zinc-blende BeTe
functional: a fit to the RPA's screening (on r2SCAN's bands)
range-separation parameter: 1.21 Å⁻¹

C15 MgZn₂ in Fd3̄m, #227
functional: PBEsol
computed band-gap energy: 0.00 eV
experimental value: MgZn2 (P63/mmc): band gap 0 eV (metallic, no gap)

CuHgSCl in Pmma, #51
functional: the Wannier-Mott model (on r2SCAN's masses and permittivity)
exciton radius in the hydrogenic Wannier-Mott model: 10.9 Å
Wannier–Mott exciton Rydberg energy Ry*: 0.110 eV

NaLiMoO₄ in Imma, #74
functional: PBEsol, of the electrons alone, at long wavelengths
optical refractive index: 1.781
birefringence Δn: 0.041